Simulation summary

Ga at the Cu/TiN coincidence phase boundary with (111) planes facing each other and N-terminated TiN, one solute atom per 0.66 nm², matched at 4:3 surface cells, rotated by 30°, TiN strained by -2.4% and -2.4%; RPBE (remark: the same calculation in r2SCAN missed its lab check; an idealized interface, with no sites tried inside the TiN); solute-induced change in the work of separation per solute atom in the Rice-Wang model, solute on the TiN side after fracture (negative = embrittling): -0.71 eV
TaN [Fm-3m], free-standing 0.65 nm diameter [111] nanowire, 24 atoms per repeat, as Ta12N12, 300 K, current along the wire; RPBE on rescaled r²SCAN geometries (remark: not checked against measurements; partly reconstructed from the ideal cut; functionals differ widely on its moments); ballistic conductance at -0.2 eV relative to the Fermi level: 0.889 G₀; ballistic conductance at -0.1 eV relative to the Fermi level: 0.339 G₀; ballistic conductance at +0.1 eV relative to the Fermi level: 0.309 G₀; ballistic conductance at +0.2 eV relative to the Fermi level: 1.02 G₀
amorphous mixed oxide of indium, gallium and zinc in the atomic proportions 1:4:1, Ga atom (bonded to 5 O; 2.53 Å from the defect) at interstitial H (charge +1; as a hydroxyl; nearest metals Ga at 2.5 Å, Ga at 2.6 Å, Ga at 2.6 Å, Ga at 3.1 Å and Ga at 3.2 Å); LAK on r²SCAN geometries (remark: such values missed their lab check; a learned potential made the glass); C_Q (e²qQ/h) of ⁷¹Ga: 15.0 MHz
gaseous WCp(CO)2, name: dicarbonyl(cyclopentadienyl)tungsten; G0W0@ωB97X-D3(BJ)//ωB97X-D3(BJ) (remark: not checked against measurements; a ground state's spin is unsure); E<sub>B</sub> of occupied level 25 (numbered from the HOMO, degenerate levels grouped): 23.2 eV; E<sub>B</sub> of occupied level 26 (numbered from the HOMO, degenerate levels grouped): 27.7 eV; E<sub>B</sub> of occupied level 27 (numbered from the HOMO, degenerate levels grouped): 33.5 eV
amorphous mixed oxide of indium, gallium and zinc in the atomic proportions 2:1:2, In atom (bonded to 6 O at 2.13 to 2.25 Å), defect-free, quenched sample 7; HSE06 on r²SCAN geometries (remark: such values missed their lab check, which had only other elements; a learned potential made the glass); indium-115 quadrupolar coupling C_Q: 156 MHz
monoclinic ZrO<sub>2</sub>, C<sub>O</sub>-Sr<sub>Zr</sub> complex, charge +1, spin 1/2, on the O site with 3 Zr at a mean 2.09 Å, about C1 symmetry, nucleus: Zr with 7 O at 2.02 to 2.42 Å and 1 C at 2.77 Å, 2.77 Å from the atom with the most spin; PBEsol on HSE06 geometries (remark: this charge is never the stable one); quadrupolar coupling constant of ⁹¹Zr: -37.4 MHz; atomic spin population (Voronoi partitioning): 0.043 electrons
hexagonal VSi<sub>2</sub> (vanadium silicide) [P6<sub>2</sub>22], Br bound to the V vacancy, Br next to 4 V and 8 Si, one Si atom moved from its own site to a site of V, including the vacancy's formation, Br taken from Br2 gas, removed V referred to the pure element; RPBE on rescaled r²SCAN geometries (remark: not checked against measurements); energy of solution ΔE<sub>sol</sub> (ZPE not included): 7.11 eV; ZPE-corrected solution energy (ZPE from r2SCAN): 7.14 eV
the transition state in the aqueous oxidation of the Ge-H bond of GeH(SiH3)2-H (a cluster model of SiGe) by H2O2 with HCl, 3 further explicit waters, etchant at 1 mol/L, its parts already together, one-step oxidation; at this point: Ge-O forms, H-O forms, Ge-H breaks and O-O breaks; ωB97M-V/SMD//B3LYP-D4; Ge-H Wiberg bond order (bond to the leaving group): 0.70; charge of the central Ge in Knizia's intrinsic atomic orbital scheme: 0.11 e; q<sub>IAO</sub>(leaving H): 0.00 e; Ge-O Wiberg bond order (forming bond): 0.11
borophosphosilicate glass (Si<sub>28</sub>B<sub>6</sub>P<sub>4</sub>O<sub>75</sub>, B:P:Si = 3:2:14), reaction B-O + CH3OH → B-OCH3 + H-O of one molecule with one B-O bond, lowest found in a search over such bonds; r²SCAN on r²SCAN+rVV10 geometries (remark: barely checked against measurements; the glass is a bond-switching model; probably about 0.2 eV too low, to judge by coupled cluster on molecules); ΔE‡ (relative to the separated gas molecule and glass): 0.67 eV
wurtzite GaN with Be on 16.7% of the cation sites and Hf on 16.7% of the cation sites, stress-free, one quasi-random Ga32Be8Hf8N48 cell, single domain; HSE06 (remark: not checked against measurements); e33: 1.91 C/m2; e31: -0.46 C/m2; e15: -0.15 C/m2; e<sub>31</sub>,f: -1.28 C/m2
gaseous GeMe2(OH)2, name: dihydroxydimethylgermane; binary-encounter-Bethe (BEB) theory on G0W0 levels//ωB97X-D3(BJ) (remark: not checked against measurements); electron impact energy at maximum σ<sub>ion</sub>: 78 eV
gaseous SnF(NH2), name: amidofluorotin; binary-encounter-Bethe (BEB) theory on G0W0 levels//ωB97X-D3(BJ) (remark: not checked against measurements); ionization rate constant K<sub>iz</sub> for Maxwellian electrons at T<sub>e</sub> = 2 eV: 2.4e-16 m³/s; ionization rate constant K<sub>iz</sub> for Maxwellian electrons at T<sub>e</sub> = 3 eV: 1.9e-15 m³/s; ionization rate constant K<sub>iz</sub> for Maxwellian electrons at T<sub>e</sub> = 5 eV: 1.2e-14 m³/s; ionization rate constant K<sub>iz</sub> for Maxwellian electrons at T<sub>e</sub> = 10 eV: 5.7e-14 m³/s